At the DFT-r2SCAN level, monoclinic ordered SrBr0.75Cl1.25 (Pm) (+1.8% shear strain between [100] and [010]) shows a static dielectric constant of 6.
According to DFT-PBEsol, triclinic Bi4O7 (P-1) (-1.5% biaxial strain in the (100) plane) (remark: doubtful) has a static dielectric constant of 36.